At the r²SCAN molecular dynamics level, the recoil ejection of InF from the surface of a-InGaZnO<sub>4</sub>, initially bare, with O swapped for 2 F at 0.9 nm⁻² (kick along the outward normal to the group InF as a whole with ligands that it shared with its neighbours, which has 3 In-O and 1 F-Ga bonds to the surface and whose In lies 1.10 Å below the highest atom, 1.16 nm² cell at 0 K, one trajectory after a recoil of 13.1 eV) (remark: a learned potential made the glass) shows a restoring force on InF at 132.43 fs of 1.71 eV/Å and a restoring force on InF at 174.42 fs of 0.62 eV/Å.